Simulation summary

According to mTASK, the (010) surface plane of GeO2 (space group Cc) (13.4 Å slab) (remark: doubtful: the cells may differ in a second way, such as a distortion that only some of them made, so their differences needn't come from the stated change) has a conduction band minimum below the vacuum level of 3.48 eV.
According to HSE06, the (11-20) surface plane of LaPtBi intermetallic (space group P6_3mc) (4.7 Å slab) has a conduction band minimum below the vacuum level of 3.46 eV.